Task: estimate the r2SCAN result for Bi4Ti3O12 in I4/mmm.
Answer: mean Bader charge on bismuth atoms 2.00 e, mean Bader charge on titanium atoms 2.33 e and mean Bader charge on oxygen atoms -1.25 e

Q: What does r2SCAN+rVV10 give for TbPmTl2Se4 in P2/m, no. 10?
A: The mean Bader charge on thallium atoms is 0.57 e, the mean Bader charge on promethium atoms is 1.85 e, the mean Bader charge on terbium atoms is 1.87 e and the mean Bader charge on selenium atoms is -1.22 e.

Task: estimate the r2SCAN result for BiRuMg in I4/mmm, no. 139.
Answer: mean Bader charge on magnesium atoms 1.57 e, mean Bader charge on ruthenium atoms -1.06 e and mean Bader charge on bismuth atoms -0.51 e

Q: What does r2SCAN give for GaAuY in P6_3/mmc, no. 194?
A: The mean Bader charge on yttrium atoms is 1.77 e, the mean Bader charge on gold atoms is -1.59 e and the mean Bader charge on gallium atoms is -0.18 e.

Task: estimate the r2SCAN+rVV10 result for PtAsBr in P42/mmc.
Answer: mean Bader charge on platinum atoms -0.12 e, mean Bader charge on arsenic atoms 0.45 e and mean Bader charge on bromine atoms -0.34 e

Q: What does r2SCAN+U give for PdF2-type NiF2?
A: The mean Bader charge on nickel atoms is 1.51 e and the mean Bader charge on fluorine atoms is -0.76 e.

Q: What does r2SCAN give for GaSc3S6 in Cmc2_1, no. 36?
A: The mean Bader charge on scandium atoms is 1.88 e, the mean Bader charge on gallium atoms is 1.31 e and the mean Bader charge on sulfur atoms is -1.16 e.

Task: estimate the r2SCAN result for Sn2IrSc in Cmcm, no. 63.
Answer: mean Bader charge on scandium atoms 1.57 e, mean Bader charge on iridium atoms -1.71 e and mean Bader charge on tin atoms 0.07 e

Q: What does r2SCAN give for In12ScY3 in P4/mmm, no. 123?
A: The mean Bader charge on yttrium atoms is 1.46 e, the mean Bader charge on scandium atoms is 1.38 e and the mean Bader charge on indium atoms is -0.48 e.

Task: estimate the r2SCAN result for MnHC2O3 in P2_1/c, no. 14.
Answer: mean Bader charge on manganese atoms 1.58 e, mean Bader charge on hydrogen atoms 0.62 e, mean Bader charge on carbon atoms 0.87 e and mean Bader charge on oxygen atoms -1.31 e

Task: estimate the r2SCAN+rVV10 result for GeNbTe6 in C2/m, no. 12.
Answer: mean Bader charge on germanium atoms 0.25 e, mean Bader charge on niobium atoms 1.28 e and mean Bader charge on tellurium atoms -0.26 e

Task: estimate the r2SCAN result for CaGe in Cmcm, no. 63.
Answer: mean Bader charge on calcium atoms 1.34 e and mean Bader charge on germanium atoms -1.34 e